Computed values

| Formula | Theory | Remark | Sheet density [10¹²/cm²] | Barrier height (mean) [eV] | Minimum nitride-plane buckling [Å] | 2DEG depth [Å] | sub-band splitting [eV] |
|---|---|---|---|---|---|---|---|
| HfN on nitride planes Al·Al·Ga·Al·Ga·Al·Ga on GaN at −2% strain, In in channel plane 4 | PBE | planes in order from the GaN | 16.3 | 1.13 | 0.61 | 8.15 | 1.14 |
| NbN on nitride planes Al·Al·Al·Al·Al·Ga·Ga·Ga·Ga on GaN at +0% strain, In in channel plane 2 | GGA-PBEsol | planes in order from the GaN | 11.7 | 1.31 | 0.57 | 3.69 | 0.808 |